Computed values

HISS predicts that vacant O site in amorphous In–Hf–Zn oxide (In:Hf:Zn = 3:1:2) (mean over sites) (remark: a learned potential made the glass; not checked against measurements) has a lowest vacancy hopping barrier for a single hop in the +2 charge state of 0.55 eV.
detailed balance with unit sticking on r2SCAN+rVV10//rev-vdW-DF2 predicts that Al(C2H5)Cl2 adsorbed on Al/Cu-terminated η2-CuAl(001) (axes b < c < a) (remark: the same calculation in rev-vdW-DF2 missed its lab check on binding energies) has a log10(k_des/s⁻¹) at 200 °C of -6.2, a log10(k_des/s⁻¹) at 300 °C of -2.1 and a log10(k_des/s⁻¹) at 400 °C of 0.8.
ωB97M-V/C-PCM//B3LYP-D4 with no outer waters predicts that the reaction [WO3(OH)]⁻(aq) + C6H6O(aq) ⇌ [WO2(C6H5O)(OH)2]⁻(aq) (ligand, in any protonation state: phenolate) (remark: not checked against measurements, and ωB97M-V/SMD's mean absolute error on binding constants is 9.3 log units) has a log10 equilibrium constant (25 °C) of -2.0.
HSE06 hybrid DFT predicts that N-decorated O vacancy near the interface of amorphous SiO2 on amorphous InGaZnO4 (2.2 Å into the amorphous InGaZnO4 from interface 2) (remark: one site in one model; a metastable level; the glass itself may hold the carrier; the passivant doesn't stay bonded at the defect; the defect moves or rebonds away from this site; includes a wider rearrangement of the stack; an unsure charge correction; this method missed its lab check) has a defect level (+4/+3) above EV of a-InGaZnO4 of 1.92 eV.